First-principles data

## Al8 Co1 Fe2 [C2/m], (111̄) facet
r²SCAN results
vacuum work function: 4.33 eV